PrAcAl2O6 (R32) was studied in r²SCAN (remark: 4f moments left out), where its net spin moment equals 0.0 μ_B/atom.

K2PtP2 (Cmcm) was studied in r²SCAN+rVV10, where its net spin moment equals 0.0 μ_B/atom.

Within r²SCAN+rVV10, MgRhIn2 (Fm-3m) is found to have a net spin moment of 0.0 μ_B/atom.

Li7ZnP (P3m1) was studied in r²SCAN, where its net spin moment equals 0.0 μ_B/atom.

CaTe2O7 (Imma) was studied in r²SCAN, where its net spin moment equals 0.0 μ_B/atom.

Within r²SCAN+rVV10, Li4Co2Si3 (P-62m) is found to have a net spin moment of 0.0 μ_B/atom.

Hf2Pt2In (P42/mnm) was studied in r²SCAN, where its net spin moment equals 0.0 μ_B/atom.

Within r²SCAN+rVV10, MnHfVO8 (P-1) is found to have a net spin moment of 0.0 μ_B/atom.